{"formula": "SrYSe2F", "sg": "P4/nmm", "xc": "r²SCAN + SOC", "spin splitting ΔEVB [meV]": 0.00, "α (VB spin splitting) [eV Å]": 0.00, "spin-orbit-induced spin splitting in the conduction band [meV]": 0.00, "conduction-band spin-splitting coefficient α [eV Å]": 0.00}
{"formula": "TlHF2", "sg": "I4/mcm", "xc": "r²SCAN + SOC", "spin splitting ΔEVB [meV]": 0.00, "α (VB spin splitting) [eV Å]": 0.00, "spin-orbit-induced spin splitting in the conduction band [meV]": 0.00, "conduction-band spin-splitting coefficient α [eV Å]": 0.00}